formula; symmetry; system; method; result
AuGeAs2; C2/m; -0.75% biaxial strain in the (010) plane; MVS; "density of states within about 0.2 eV of the Fermi energy 0.277 states/eV per atom; ⟨v_F⟩ 9.548 10⁵ m/s"
tetragonal Bi3Sn4Cs; P4/mmm, #123; -; r2SCAN+SOC; density of states within about 0.2 eV of the Fermi energy 0.431 states/eV per atom
L21 AlRu2Nb; -; uniaxial strain ε = -0.8% along [001]; WC; density of states within about 0.2 eV of the Fermi energy 0.079 states/eV per atom
MoAs2; C2/m; +4.5% uniaxial strain along [001]; WC; density of states within about 0.2 eV of the Fermi energy 0.315 states/eV per atom
trigonal Zr2S2SeTe; P3m1, #156; -; LDA+SOC; density of states within about 0.2 eV of the Fermi energy 0.229 states/eV per atom
orthorhombic Al2NiRh; Cmmm, #65; -; PBEsol; "density of states within about 0.2 eV of the Fermi energy 0.533 states/eV per atom; ⟨v_F⟩ 5.066 10⁵ m/s; direction-averaged Drude plasma frequency 5.947 eV; bulk resistivity × MFP, directional mean 8.558 10⁻¹⁶ Ω m²"
tetragonal CuCaAsN; P4/nmm, #129; -; HSE06; "density of states within about 0.2 eV of the Fermi energy 0.163 states/eV per atom; Hill-averaged shear modulus G_H 46.86 GPa; E_Hill 120.1 GPa; C11 134.8 GPa; C12 54.92 GPa; C13 61.15 GPa"
monoclinic PbPd5; C2/m, #12; -; WC; density of states within about 0.2 eV of the Fermi energy 0.698 states/eV per atom
cubic RhNb; Pm-3m, #221; -; HSE06; "density of states within about 0.2 eV of the Fermi energy 1.311 states/eV per atom; ⟨v_F⟩ 5.021 10⁵ m/s"
LaPtAl4Ge2; R-3m; on the lattice of LaNiAl4Ge2; PBEsol; density of states within about 0.2 eV of the Fermi energy 0.243 states/eV per atom
trigonal Ti2TaSiC4; P3m1, #156; uniaxial strain ε = -1.6% along [0001]; HSEsol; "density of states within about 0.2 eV of the Fermi energy 0.192 states/eV per atom; E_strain 2.150 meV/atom; uniaxial stress (+ tensile, − compressive) -3.413 GPa"
rhombohedral AuSrBaGe; R3m, #160; fixed BaSrCuGe cell; r2SCAN+SOC; "density of states within about 0.2 eV of the Fermi energy 0.640 states/eV per atom; ⟨v_F⟩ 3.671 10⁵ m/s"